First-principles data

crystal; case; theory; remark; ΔE vs the average O site for the +2 charge state [eV]
V_O defect in amorphous InGaZnO4 generated with a cooling rate of 270 K/ps; O-In2Zn1 sites, averaged; DFT (r2SCAN); "a learned potential made the glass; not checked against measurements"; -0.06